DFT results

PBEsol run on Ni3AgSn2Sb (Cm), +3% biaxial strain in the (100) plane finished: calculated band-gap energy = 0.00 eV
PBEsol run on coesite (SiO2) (C2/c) finished: electron effective mass = 0.47 m_0 [observed: SiO2 (amorphous): electron mass = 0.5 m_e (film, tunnelling effective mass, thermally grown thin oxide, Fowler-Nordheim tunnelling)]